{"formula": "CdFeO2", "sg": "C2/m, no. 12", "case": "double counting: following, kelvin: 600", "xc": "PBEsol+DMFT at 600 K", "magnetic-ion contribution to the states at the poorer edge of that gap [%]": 0.0}
{"formula": "KY2NiO5", "sg": "Pnma, no. 62", "case": "double counting: following, kelvin: 600", "xc": "PBEsol+DMFT at 600 K", "magnetic-ion contribution to the states at the poorer edge of that gap [%]": 41}
{"formula": "Ca2FeTeCl4", "sg": "P-3m1, no. 164", "case": "double counting: following, kelvin: 600", "xc": "PBEsol+DMFT at 600 K", "magnetic-ion contribution to the states at the poorer edge of that gap [%]": 0.0}
{"formula": "Mn2As2O7", "sg": "C2/m", "xc": "PBEsol+DMFT at 600 K", "magnetic-ion contribution to the states at the poorer edge of that gap [%]": 0.0}
{"formula": "RbCrCl3", "sg": "P4/mbm, no. 127", "case": "double counting: following, kelvin: 600", "xc": "PBEsol+DMFT at 600 K", "magnetic-ion contribution to the states at the poorer edge of that gap [%]": 81}
{"formula": "K2CrS2", "sg": "Ibam", "case": "double counting: following, kelvin: 600", "xc": "PBEsol+DMFT at 600 K", "magnetic-ion contribution to the states at the poorer edge of that gap [%]": 0.0}
{"formula": "KTb2NiO5", "sg": "Pnma, no. 62", "case": "double counting: following, kelvin: 600", "xc": "PBEsol+DMFT at 600 K", "remark": "4f levels left out", "magnetic-ion contribution to the states at the poorer edge of that gap [%]": 43}
{"formula": "spinel cobalt rhodium oxide", "case": "double counting: following, kelvin: 600", "xc": "PBEsol+DMFT at 600 K", "magnetic-ion contribution to the states at the poorer edge of that gap [%]": 8}
{"formula": "KNiO2", "sg": "C2/m, no. 12", "xc": "PBEsol+DMFT at 600 K", "magnetic-ion contribution to the states at the poorer edge of that gap [%]": 55}
{"formula": "vanadium(IV) chloride (VCl4)", "sg": "P2/m, no. 10", "case": "double counting: following, kelvin: 600", "xc": "PBEsol+DMFT at 600 K", "magnetic-ion contribution to the states at the poorer edge of that gap [%]": 75}
{"formula": "CdCl2-type nickel dichloride", "xc": "PBEsol+DMFT at 600 K", "magnetic-ion contribution to the states at the poorer edge of that gap [%]": 48}
{"formula": "MnTcO3", "sg": "R3c", "case": "double counting: following, kelvin: 600", "xc": "PBEsol+DMFT at 600 K", "magnetic-ion contribution to the states at the poorer edge of that gap [%]": 68}
{"formula": "Ba3CoNb2O9", "sg": "P-3m1", "xc": "PBEsol+DMFT at 600 K", "magnetic-ion contribution to the states at the poorer edge of that gap [%]": 5}
{"formula": "ferrous bromide (FeBr2)", "sg": "C2/m, no. 12", "case": "double counting: following, kelvin: 600", "xc": "PBEsol+DMFT at 600 K", "magnetic-ion contribution to the states at the poorer edge of that gap [%]": 87}
{"formula": "KLaTcO4", "sg": "P4/nmm", "case": "double counting: following, kelvin: 600", "xc": "PBEsol+DMFT at 600 K", "magnetic-ion contribution to the states at the poorer edge of that gap [%]": 62}
{"formula": "Li9Fe5O14", "sg": "C2/m", "case": "double counting: following, kelvin: 600", "xc": "PBEsol+DMFT at 600 K", "magnetic-ion contribution to the states at the poorer edge of that gap [%]": 0.0}
{"formula": "MgMnS2", "sg": "R-3m", "case": "double counting: following, kelvin: 600", "xc": "PBEsol+DMFT at 600 K", "magnetic-ion contribution to the states at the poorer edge of that gap [%]": 0.0}
{"formula": "LaYNi2O6", "sg": "R3, no. 146", "case": "double counting: following, kelvin: 600", "xc": "PBEsol+DMFT at 600 K", "magnetic-ion contribution to the states at the poorer edge of that gap [%]": 14}
{"formula": "MnTiBr5", "sg": "C2/m, no. 12", "case": "double counting: following, kelvin: 600", "xc": "PBEsol+DMFT at 600 K", "magnetic-ion contribution to the states at the poorer edge of that gap [%]": 87}
{"formula": "TlVCl3", "sg": "P63/mmc, no. 194", "case": "double counting: following, kelvin: 600", "xc": "PBEsol+DMFT at 600 K", "magnetic-ion contribution to the states at the poorer edge of that gap [%]": 68}
{"formula": "Sr2FeSnO6", "sg": "I4/m, no. 87", "case": "double counting: following, kelvin: 600", "xc": "PBEsol+DMFT at 600 K", "magnetic-ion contribution to the states at the poorer edge of that gap [%]": 40}